DFT results

Mo2VTaO11 (R3m, rhombohedral) was studied in PBE+D3(BJ), where its E_form equals -2.16 eV per atom.
Within PET-MAD-S 1.6 (machine-learned potential), NbVGa6 (C2/m) is found to have an E_form of -0.28 eV per atom.
Within optB88-vdW, ordered Hg0.5Zn0.5S0.5Se0.5 (P3m1, trigonal) (remark: doubtful: it includes the strain energy of another functional's geometry) is found to have an E_form of -0.44 eV per atom.
Within PET-OMAD-S (machine-learned potential), NbRu2N2 (R3m, rhombohedral) (remark: doubtful: the cell's symmetry or starting geometry may have kept it from a lower structure) is found to have an E_form of 0.08 eV per atom.